1. layered hexagonal Al$_{0.67}$Sc$_{0.33}$N co-doped with 8.33 cat% Zn and 8.33 cat% Si, held flat, fully relaxed, single Al$_{24}$Sc$_{16}$Si$_4$Zn$_4$N$_{48}$ SQS: PBEsol (remark: not checked against measurements) lattice parameter a 3.433 Å, unit-cell parameter c 4.287 Å
2. cubic zinc-blende ZnO with 8.33% of the cations substituted by Na and 8.33% by Y, fully relaxed, single Zn$_{40}$Na$_4$Y$_4$O$_{48}$ SQS: r2SCAN (remark: not checked against measurements) lattice parameter a 4.635 Å
3. polar orthorhombic (Pca21) HfO2 with Al on 9.38% of the cation sites and V on 9.38% of the cation sites, stress-free, one quasi-random Hf26Al3V3O64 cell: LDA (remark: not checked against measurements) lattice parameter a 5.183 Å, lattice parameter b 4.910 Å, unit-cell parameter c 4.957 Å
4. ZnS:Ca (4.17 cat%), layered hexagonal structure with the layers fixed flat, fully relaxed, single Zn$_{46}$Ca$_2$S$_{48}$ SQS: LDA (remark: not checked against measurements) lattice parameter a 3.928 Å, unit-cell parameter c 5.626 Å
5. rock salt Zn0.67Mg0.33O with S on 8.33% of the anion sites, stress-free, one quasi-random Zn32Mg16O44S4 cell: PBEsol (remark: not checked against measurements) lattice parameter a 4.331 Å
6. sphalerite-type ZnO with Ca occupying 41.7% of the cation sublattice, fully relaxed, single Zn$_{28}$Ca$_{20}$O$_{48}$ SQS: LDA (remark: not checked against measurements) lattice parameter a 4.725 Å
7. perovskite SrZrO$_3$:Al,Ta (1 Al_Zr + 1 Ta_Zr per 8 f.u.), lowest-energy config. found, stress = 0, SG P$\bar{1}$, pseudocubic a ≤ b ≤ c: LDA (remark: not checked against measurements) lattice parameter a 4.004 Å, b 4.005 Å, c-axis length 4.011 Å, unit-cell volume per formula unit (V/Z) 64.33 Å3, average bond angle at anions shared by neighboring octahedra 159.6 °, max(abs(α − 90°), abs(β − 90°), abs(γ − 90°)) 0.1 °
8. wurtzite GaN with Mg on 16.7% of the cation sites and Ti on 16.7% of the cation sites, (0001) film at +2% biaxial strain, one quasi-random Ga32Mg8Ti8N48 cell: LDA (remark: not checked against measurements) lattice parameter a 3.267 Å, unit-cell parameter c 5.052 Å